DFT results

At the GGA-PBEsol level, Zn substituting for Cd in cadmium telluride CdTe (zero net charge) (remark: its small supercell probably lowers the symmetry; a lower structure may have been missed; this charge state may not be the stable one) shows a separation between the zinc atom and each of its 4 nearest tellurium atoms of 2.66 angstrom and a Zn–Te stretching force constant for the 4 nearest Te neighbors of 3.0 eV/Å².